Simulation summary

Task: estimate the r²SCAN result for the complex of an interstitial B atom and a substitutional S_Cu defect in Cu (space group Fm-3m, cubic) (pair at 1.83 Å in a cell of 108 lattice sites, no bridging host atoms, 4 Cu in the first shell of B).
Answer: change in relaxation volume upon pair formation -1.0 Å^3, largest displacement among the host lattice atoms 0.16 angstrom, q_Bader(B) 0.27 e, closest B-Cu contact 2.03 angstrom, q_Bader(S) -1.02 e and closest S-Cu contact 2.23 angstrom